DFT results

| Formula | Symmetry | System | Functional | Result |
|---|---|---|---|---|
| Zn2MgSe3 | Imm2 | - | SevenNet-l3i5 (machine-learned potential) | lowest optical-branch frequency at the BZ center (negative for an imaginary mode) 60.00 1/cm |
| AlY3N4 | R-3m | - | MACE-MPA-0 (machine-learned potential) | lowest optical-branch frequency at the BZ center (negative for an imaginary mode) 95.40 1/cm |
| PbSnSe2 | R-3m | (10-10)-plane biaxial strain: -3.6% | DFT-r2SCAN | lowest optical-branch frequency at the BZ center (negative for an imaginary mode) -44.57 1/cm |
| ordered AlAs0.5Sb0.5 | P3m1 | uniaxial [1-100] strain of +1.5% | DFT-PBE | lowest optical-branch frequency at the BZ center (negative for an imaginary mode) 53.92 1/cm |
| rock-salt SiC | Fm-3m | +1% biaxial strain in the (001) plane | DFT-PBEsol | lowest optical-branch frequency at the BZ center (negative for an imaginary mode) 361.2 1/cm |
| AgLiCl2 | R-3m | - | PET-OMat-S (machine-learned potential) | lowest optical-branch frequency at the BZ center (negative for an imaginary mode) 60.97 1/cm |
| Sc2GeSiO7 | Cm | at 4 GPa | DFT-PBE | lowest optical-branch frequency at the BZ center (negative for an imaginary mode) 104.4 1/cm; orientationally averaged electronic relative permittivity ε_r,∞ 3.696; direction-averaged n(0) 1.923 |
| HfGeZr2S8 | P-42m | - | SevenNet-l3i5 (machine-learned potential) | lowest optical-branch frequency at the BZ center (negative for an imaginary mode) 63.35 1/cm |
| ordered Sc0.6Ga0.4N | Immm | - | DFT-PBEsol | lowest optical-branch frequency at the BZ center (negative for an imaginary mode) 17.16 1/cm |
| 4H-germanium | - | - | optB88-vdW | lowest optical-branch frequency at the BZ center (negative for an imaginary mode) 45.67 1/cm |
| Sn2ScKO6 | P4/mmm | - | MACE-MPA-0 (machine-learned potential) | lowest optical-branch frequency at the BZ center (negative for an imaginary mode) -268.9 1/cm |
| Pt2NI | P-4m2 | - | DFT-PBEsol | lowest optical-branch frequency at the BZ center (negative for an imaginary mode) 73.83 1/cm |
| MoNbTi2N4 | P3m1 | - | SevenNet-l3i5 (machine-learned potential) | lowest optical-branch frequency at the BZ center (negative for an imaginary mode) 78.45 1/cm |
| ordered In0.5Al0.5As | P-3m1 | - | optB88-vdW | lowest optical-branch frequency at the BZ center (negative for an imaginary mode) 76.60 1/cm |
| H4CaMgO4 | C2/m | - | PBE+D3(BJ) | lowest optical-branch frequency at the BZ center (negative for an imaginary mode) -327.6 1/cm; orientationally averaged electronic relative permittivity ε_r,∞ 2.715; direction-averaged n(0) 1.648 |
| CoPtNi6Si8 | Pm | - | PET-OMat-S (machine-learned potential) | lowest optical-branch frequency at the BZ center (negative for an imaginary mode) 84.13 1/cm |